According to r²SCAN+rVV10, Tl2Cd3Te4 [Pnma] has a shear modulus μ of 11 GPa and an elastic modulus of 30 GPa.
According to r2SCAN, Heusler LiNi2Sn has a shear modulus μ of 31 GPa and an elastic modulus of 86 GPa.
At the r2SCAN level, KSbTe2 [#227] shows a shear modulus μ of 17 GPa and an elastic modulus of 44 GPa.
According to r2SCAN, TaIrSi [#62] has a shear modulus μ of 140 GPa and an elastic modulus of 359 GPa.
According to r2SCAN, Sc3TaN4 [#65] has a shear modulus μ of 187 GPa and an elastic modulus of 449 GPa.
At the r²SCAN+rVV10 level, CdAl2GeN4 [Pmn21] shows a shear modulus μ of 101 GPa and an elastic modulus of 257 GPa.
According to r²SCAN+rVV10, Sr2AuTe [#166] has a shear modulus μ of 17 GPa and an elastic modulus of 43 GPa.
At the r2SCAN level, Ni3BeZn2 [#123] shows a shear modulus μ of 88 GPa and an elastic modulus of 226 GPa.
At the r2SCAN level, Hf4CN3 [R-3m] shows a shear modulus μ of 182 GPa and an elastic modulus of 445 GPa.
According to r2SCAN, PaCuGe [#194] has a shear modulus μ of 78 GPa and an elastic modulus of 196 GPa.
According to r2SCAN, LiMg2Ag [Fm-3m] has a shear modulus μ of 28 GPa and an elastic modulus of 71 GPa.
At the r2SCAN level, YTc2 [#58] shows a shear modulus μ of 24 GPa and an elastic modulus of 68 GPa.
At the r²SCAN+rVV10 level, Sr4Sn2Se9 [#55] shows a shear modulus μ of 24 GPa and an elastic modulus of 59 GPa.
According to r²SCAN+U, Rb4Cu6O5 [#176] has a shear modulus μ of 10 GPa and an elastic modulus of 25 GPa.
According to r²SCAN+U, CrF2 [#61] has a shear modulus μ of 27 GPa and an elastic modulus of 71 GPa.
According to PBEsol, HoCoSi [#62] has a shear modulus μ of 71 GPa and an elastic modulus of 180 GPa.